ScIr4ZnGa2 (space group P4/mmm) was studied in r2SCAN, where its Zn quadrupolar coupling constant CQ (absolute value) equals 0.218 MHz and its highest pure quadrupole resonance frequency of zinc equals 0.065 MHz.